Simulation summary

crystal, space group, method, result
rhombohedral Fr₂LiMn₃F₁₂, "R3̄, No. 148", r2SCAN+U, nearest neighbours (Mn–F) 1.82 Å; nearest neighbours (Li–F) 2.03 Å; nearest neighbours (Fr–F) 3.19 Å
monoclinic BaCaVF₇, "P2₁/c, No. 14", r2SCAN+U, nearest neighbours (V–F) 1.89 Å; nearest neighbours (Ca–F) 2.21 Å; nearest neighbours (Ba–F) 2.60 Å
monoclinic KSr₂PuO₆, "P2₁/c, No. 14", r2SCAN+U, nearest neighbours (Pu–O) 1.98 Å; nearest neighbours (Sr–O) 2.49 Å; nearest neighbours (K–O) 2.54 Å
orthorhombic TbCoGe, "Pnma, No. 62", r2SCAN, nearest neighbours (Co–Ge) 2.49 Å; nearest neighbours (Tb–Co) 2.86 Å
tetragonal DyPt₂Si₂, "I4/mmm, No. 139", r2SCAN, nearest neighbours (Si–Si) 2.32 Å; nearest neighbours (Pt–Si) 2.45 Å; nearest neighbours (Dy–Si) 3.16 Å
Hf3Co2Au3, P-62m, r2SCAN, nearest neighbours (Hf–Co) 2.63 Å; nearest neighbours (Co–Au) 2.75 Å
La5Rh3, P-1, r2SCAN, nearest neighbours (La–Rh) 2.74 Å
K2MnH9, P-62m, r2SCAN, nearest neighbours (Mn–H) 1.52 Å; nearest neighbours (K–H) 2.61 Å
hexagonal Ti₄AuSnN₂, "P6̄m2, No. 187", r2SCAN, nearest neighbours (Ti–N) 2.08 Å; nearest neighbours (Ti–Au) 2.83 Å; nearest neighbours (Ti–Sn) 2.91 Å
monoclinic KCaBO₃, "C2/m, No. 12", r2SCAN, nearest neighbours (B–O) 1.38 Å; nearest neighbours (Ca–O) 2.28 Å; nearest neighbours (K–O) 2.57 Å
tetragonal Cs₂PtBr₂Cl₄, "I4/mmm, No. 139", r2SCAN+rVV10, nearest neighbours (Pt–Cl) 2.34 Å; nearest neighbours (Pt–Br) 2.49 Å; nearest neighbours (Cs–Cl) 3.62 Å
monoclinic FrOsCl₆, "C2/c, No. 15", r2SCAN+rVV10, nearest neighbours (Os–Cl) 2.31 Å; nearest neighbours (Fr–Cl) 3.57 Å
tetragonal ZrZn₂Ga, "P4/mmm, No. 123", r2SCAN, nearest neighbours (Zn–Zn) 2.82 Å; nearest neighbours (Zr–Ga) 2.82 Å
orthorhombic Eu₂PdGe, "Amm2, No. 38", r2SCAN, nearest neighbours (Pd–Ge) 2.55 Å; nearest neighbours (Eu–Ge) 3.08 Å; nearest neighbours (Eu–Pd) 3.08 Å
triclinic C₁₈H₃₈N₄O₈, "P1̄, No. 2", r2SCAN+rVV10, nearest neighbours (H–O) 0.98 Å; nearest neighbours (H–N) 1.02 Å; nearest neighbours (C–H) 1.09 Å; nearest neighbours (C–O) 1.24 Å
LiCuPu2S5, Cmc21, r2SCAN, nearest neighbours (Cu–S) 2.33 Å; nearest neighbours (Li–S) 2.37 Å; nearest neighbours (Pu–S) 2.78 Å
monoclinic Ba₂MgPd₂, "C2/m, No. 12", r2SCAN, nearest neighbours (Mg–Pd) 2.76 Å; nearest neighbours (Pd–Pd) 2.85 Å; nearest neighbours (Ba–Pd) 3.18 Å
triclinic Ca₃C₃S, "P1, No. 1", r2SCAN, nearest neighbours (C–C) 1.32 Å; nearest neighbours (Ca–C) 2.49 Å; nearest neighbours (Ca–S) 2.75 Å
orthorhombic AmZr₂F₁₁, "Ibam, No. 72", r2SCAN, nearest neighbours (Zr–F) 2.04 Å; nearest neighbours (Am–F) 2.37 Å
orthorhombic Mg₅In₃, "Fmmm, No. 69", r2SCAN, nearest neighbours (Mg–In) 3.10 Å
orthorhombic LaAuAs₂, "Pnma, No. 62", r2SCAN, nearest neighbours (As–As) 2.59 Å; nearest neighbours (Au–As) 2.70 Å; nearest neighbours (La–As) 3.07 Å
orthorhombic Li₁₁Co₂O₈, "Pmm2, No. 25", r2SCAN+U, nearest neighbours (Co–O) 1.84 Å; nearest neighbours (Li–O) 1.87 Å
hexagonal Zr₃PdAu₂Al₃, "P6̄2m, No. 189", r2SCAN, nearest neighbours (Au–Al) 2.62 Å; nearest neighbours (Pd–Al) 2.64 Å; nearest neighbours (Zr–Pd) 2.81 Å
monoclinic K₂Ag₂PuS₄, "C2/m, No. 12", r2SCAN, nearest neighbours (Ag–S) 2.50 Å; nearest neighbours (Pu–S) 2.73 Å; nearest neighbours (K–S) 3.24 Å
monoclinic Mg₈CuAg₂, "C2/m, No. 12", r2SCAN, nearest neighbours (Mg–Cu) 2.63 Å; nearest neighbours (Mg–Ag) 2.79 Å
orthorhombic Y₃IrO, "Cmcm, No. 63", r2SCAN, nearest neighbours (Y–O) 2.38 Å; nearest neighbours (Y–Ir) 2.86 Å
orthorhombic SrMg₅Au₃, "Cmcm, No. 63", r2SCAN, nearest neighbours (Mg–Au) 2.67 Å; nearest neighbours (Sr–Au) 3.47 Å
Cs2PdCrS4, Fddd, r2SCAN+rVV10, nearest neighbours (Cr–S) 2.13 Å; nearest neighbours (Pd–S) 2.37 Å; nearest neighbours (Cs–S) 3.40 Å
monoclinic K₂CeYTe₄, "P2/m, No. 10", r2SCAN+rVV10, nearest neighbours (Y–Te) 3.11 Å; nearest neighbours (Ce–Te) 3.19 Å; nearest neighbours (K–Te) 3.46 Å
monoclinic ZrCo₃P₂, "C2/m, No. 12", r2SCAN, nearest neighbours (Co–P) 2.11 Å; nearest neighbours (Zr–P) 2.73 Å; nearest neighbours (Zr–Co) 2.77 Å
rhombohedral TlLaTeS, "R3̄m, No. 166", r2SCAN+rVV10, nearest neighbours (La–S) 2.82 Å; nearest neighbours (Tl–Te) 3.23 Å
tetragonal ScMg₄Au₅, "P4/mmm, No. 123", r2SCAN, nearest neighbours (Mg–Au) 2.83 Å; nearest neighbours (Sc–Au) 2.89 Å